{"compound": "orthorhombic ordered Zr0.5Ti0.5Si", "space_group": "Pmmm, no. 47", "system": "at a pressure of 16 GPa", "method": "DFT-r2SCAN", "calculated band gap Eg [eV]": 0.0}